DFT results

Q: What does vdW-DF-cx give for La₂SbI₂ (P3̄m1)?
A: The density is 5.66 g/cm³ and the states at Fermi level is 0.39 per eV per atom.